Calculated properties

Q: What does TPSS give for calcite-type magnesium carbonate?
A: The conduction-band effective mass is 1.18 m0.

Task: estimate the GGA-PBEsol result for magnesium germanium nitride (MgGeN2) in #160 (remark: doubtful: the gap is so narrow that the bands may be inverted).
Answer: conduction-band effective mass 0.11 m0

Task: estimate the GGA-PBE result for Sr2ZnN2 in #139.
Answer: conduction-band effective mass 0.35 m0

Q: What does r²SCAN give for wurtzite AlN in P63mc (+4.5% biaxial strain in the (0001) plane)?
A: The conduction-band effective mass is 0.29 m0.

Task: estimate the GGA-PBEsol result for rock salt lithium bromide.
Answer: conduction-band effective mass 0.34 m0

Q: What does GGA-PBEsol give for rosiaite-type calcium metaantimonate?
A: The conduction-band effective mass is 0.39 m0.

Task: estimate the GGA-PBEsol result for HfSiC2 in R3m (-2% uniaxial strain along [0001]) (remark: doubtful).
Answer: conduction-band effective mass 0.47 m0

Task: estimate the GGA-PBE result for cristobalite-type boron arsenate in #82 (at a pressure of 6 GPa).
Answer: conduction-band effective mass 0.66 m0

Q: What does GGA-PBE give for TiSi3C4 in #115 (-2% equibiaxial strain in (001)) (remark: doubtful)?
A: The conduction-band effective mass is 0.76 m0.

Q: What does GGA-PBEsol give for CdInGaTe4 in #82?
A: The conduction-band effective mass is 0.09 m0.

Q: What does r²SCAN give for CaCN2 in R-3m (on the lattice of CdCN2)?
A: The conduction-band effective mass is 0.58 m0.

Q: What does LDA give for Al4SbAs3 in P-43m?
A: The conduction-band effective mass is 0.15 m0.